DFT (PBE) run on La2CdSi (space group Amm2), (010) surface, 4.5 Å film finished: computed band gap = 0.00 eV
MACE-MPA-0 (machine-learned potential) run on Cd2As3I(001) surface (space group C2/c), 7.8 Å thin film finished: surface energy = 0.41 J/m²